Computed values

We ran MEAM (force field) on the L12 Ni3Fe(111) surface [#221] (t_film = 8.0 Å) and found that its surface energy σ is 1.92 J/m².

We ran DFT (LDA) on the WC-type tungsten mononitride(11-20) surface (t_film = 11.4 Å) (remark: doubtful: it includes the strain energy of another functional's geometry) and found that its surface energy σ is 2.28 J/m².

When the (010) surface of lautite (CuAsS) (t_film = 7.5 Å) is calculated with PET-OMat-S (machine-learned potential), the surface energy σ is 0.42 J/m².

When the (010) surface of HfSiO4 (hafnium silicate) [#65] (t_film = 9.7 Å) is calculated with BLYP (remark: doubtful: it includes the strain energy of another functional's geometry), the surface energy σ is 1.27 J/m².

When the (100) surface of Ti2Ni2GeSi [Pmn21] (7.3 Å film) is calculated with DFT (LDA), the surface energy σ is 2.79 J/m².

We ran PET-OMAD-S (machine-learned potential) on the PtPdSi2(010) surface [#31] (t_film = 5.5 Å) and found that its surface energy σ is 1.65 J/m².

When the (010) surface of IrPtGeSi [P21/m] (3.7 Å film) is calculated with PET-OMat-S (machine-learned potential), the surface energy σ is 1.07 J/m².

We ran EAM (force field) on the Al2Ti(111) surface [#225] (t_film = 10.7 Å) (remark: doubtful: the cells may differ in a second way, such as a distortion that only some of them made, so their differences needn't come from the stated change) and found that its surface energy σ is -0.65 J/m².